Simulation summary

formula & space group & theory & remark & result \\
\hline
intermetallic Y₅CoAg₂ & Pbam & r²SCAN & - & atomic volume 26.0 Å³/atom \\
Mg₃PN & P4/mbm & r²SCAN & - & basal-plane hole effective mass 0.46 mₑ; hole eff. mass (c direction) 1.1 mₑ \\
Fr2AgCoF6 & Immm & r2SCAN+U & - & Co-site μ_spin magnitude (incl. SOC) 3.12 μB \\
Ti₆RuAs₂ (titanium ruthenium arsenide) & P6̄2m & r²SCAN & - & CIELAB lightness L* 78; CIELAB red-green coordinate a* 4; yellowness (b*) 5; CIELAB chroma 7 \\
MgAuO₂ (magnesium gold oxide) & P1̄ & r²SCAN & - & elastic stiffness constant C11 162 GPa; elastic stiffness constant C12 130 GPa; elastic stiffness constant C13 109 GPa; elastic stiffness constant C22 200 GPa; elastic stiffness constant C23 102 GPa; elastic stiffness constant C33 233 GPa \\
Ca3GaP3 & Pnma & r²SCAN & - & average atomic basin volume of calcium from Bader analysis 14.1 Å^3; average atomic basin volume of gallium from Bader analysis 15.2 Å^3; average atomic basin volume of phosphorus from Bader analysis 33.9 Å^3 \\
RbBeScTe₃ (rubidium beryllium scandium telluride) & Cmcm & r2SCAN+rVV10 & - & ΔE_hull 6 meV per atom; atomisation energy per atom 3.87 eV/atom; density 4.72 g cm⁻³; ΔHf (incl. SOC) -1.122 eV/atom \\
La2YIr & Pnma & r²SCAN & - & ρλ along the worst axis 34.7 ×10⁻¹⁶ Ω m²; transport spin polarisation 6 % \\
Y4BSe2S & I-4m2 & r²SCAN & - & number of 4d electrons per yttrium atom in filled states 2.0; number of 2p electrons per boron atom in filled states 2.6; band center ε_2p − EF of occupied B states -1.18 eV; number of 4p electrons per selenium atom in filled states 4.6; band center ε_4p − EF of occupied Se states -4.76 eV; number of 3p electrons per sulfur atom in filled states 4.7 \\
NiCo₅Te₁₂ (nickel cobalt telluride) & C2/m & r2SCAN+rVV10 & - & atomic volume 23.1 Å³/atom \\
intermetallic TaFe₄Cu & F4̄3m & r²SCAN & - & Ta 5d projected DOS at the Fermi level (states/eV per Ta atom) 0.93; Fe 3d projected DOS at the Fermi level (states/eV per Fe atom) 1.25; Cu 3d projected DOS at the Fermi level (states/eV per Cu atom) 0.36 \\
BaNi₅Sb₃ (barium nickel antimonide) & Cmcm & r²SCAN & - & electric field gradient Vzz at Ba -3.05 ×10²¹ V/m²; η of the EFG at Ba 0.62; absolute value of the nuclear quadrupole coupling constant of barium 17.4 MHz; max. NQR freq. (Ba) 9.25 MHz \\
Li8N2Se & I41md & r²SCAN & - & band-gap shift per unit pressure 69.4 meV/GPa; computed hydrostatic deformation potential of the gap (dE_g/dlnV) -3.66 eV; computed volume deformation potential of the minimum direct band gap -3.66 eV; B 52.8 GPa \\
La₈As₃NTe₄ & R3̄m & r2SCAN+rVV10 & - & average atomic basin volume of lanthanum from Bader analysis 23.6 Å^3; average atomic basin volume of arsenic from Bader analysis 34.4 Å^3; average atomic basin volume of nitrogen from Bader analysis 21.1 Å^3; average atomic basin volume of tellurium from Bader analysis 41.7 Å^3 \\
Ba2SrCu3F14 & C2/c & r²SCAN & - & band-gap shift per unit pressure -11.8 meV/GPa; computed hydrostatic deformation potential of the gap (dE_g/dlnV) 0.79 eV; computed volume deformation potential of the minimum direct band gap 0.77 eV; fractional change in magnetic moment per fractional change in volume 0.03; B 67.2 GPa \\
ordered Cs₀.₅Na₀.₅Br & P4/nmm & r2SCAN+rVV10 & - & energy offset between the first and second valence bands 0.00 eV \\
AgAuAl₂Te₄ (silver gold aluminum telluride) & I4̄ & HSE & - & computed band gap 1.61 eV \\
intermetallic FeCo₃ & P4/mmm & r²SCAN & - & first-neighbor distance r(Co–Co) 2.42 Å; distance between the nearest iron and cobalt atoms 2.44 Å \\
intermetallic Sc₃HfAl₈ & R3m & r²SCAN & - & imaginary part of the interband dielectric function at 0.5 eV 36; imaginary part of the interband dielectric function at 0.75 eV 25; imaginary part of the interband dielectric function at 1 eV 27; imaginary part of the interband dielectric function at 1.25 eV 31; imaginary part of the interband dielectric function at 1.5 eV 40; imaginary part of the interband dielectric function at 2 eV 38 \\
Ti₆BBi₂ & P6̄2m & r²SCAN & - & computed band gap in the presence of spin-orbit coupling 0.00 eV \\
Na₂Rh₂GeS₆ & C2/m & r2SCAN+SOC & - & spin-splitting energy ΔE (VB) 0.00 meV; valence-band spin-splitting coefficient α 0.00 eV Å; conduction-band spin splitting Δc 0.00 meV; linear spin-splitting coefficient of the conduction band 0.00 eV Å \\
spinel Sn₃N₄ & Fd3̄m & r²SCAN & - & energy offset between the first and second valence bands 0.00 eV \\
FeAsS & Pmn2₁ & r²SCAN & - & number of 3d electrons per iron atom in filled states 6.9; band center ε_3d − EF of occupied Fe states -2.31 eV; number of 4s electrons per arsenic atom in filled states 1.7; band center ε_4s − EF of occupied As states -11.46 eV; number of 4p electrons per arsenic atom in filled states 3.3; band center ε_4p − EF of occupied As states -4.17 eV \\
MgNi₂O₄ (magnesium nickel oxide) & I4₁/amd & r2SCAN+U & - & atomic volume 10.0 Å³/atom \\
KBeScF₆ (potassium beryllium scandium fluoride) & P2₁/m & HSE & - & computed smallest direct band-gap energy Eg,dir 8.68 eV; computed band gap in the presence of spin-orbit coupling 8.68 eV \\
LaUMoO₆ (lanthanum uranium molybdenum oxide) & P3̄1c & r2SCAN+U & - & ΔE_hull 116 meV per atom; density 6.89 g cm⁻³ \\
Ba₄CaCu₂Fe₄F₂₈ & C2 & HSE & - & computed smallest direct band-gap energy Eg,dir 2.02 eV \\
AgCuAsS4 & I-4 & HSE & - & computed band gap 0.50 eV \\
Dy₂GeI₂ & P3̄m1 & HSE & 4f levels left out & computed band gap 0.44 eV \\
intermetallic Hf₂PtZn & Amm2 & r²SCAN & - & elastic stiffness constant C44 22.9 GPa; elastic stiffness constant C55 92.9 GPa; elastic stiffness constant C66 110 GPa \\
PaHSI & R3m & HSE & - & computed smallest direct band-gap energy Eg,dir 2.32 eV \\
Li₂SrCaBr₆ (lithium strontium calcium bromide) & R3 & r2SCAN+rVV10 & - & avg. Bader charge (Li) 0.91 e; avg. Bader charge (Sr) 1.60 e; avg. Bader charge (Ca) 1.57 e; avg. Bader charge (Br) -0.83 e \\